First-principles data

We ran rev-vdW-DF2 on adsorbed (CH3)2NNH2 on Mo(110) with preadsorbed (CH3)3CN at 2.9 per nm² (slab area 1.75 × 10⁻¹⁴ cm² per cell) (remark: this method missed its lab check on clean surfaces; the clean surface's cell may differ in width) and found that its change in adsorption energy relative to the clean surface (positive = weaker binding) is 1.28 eV.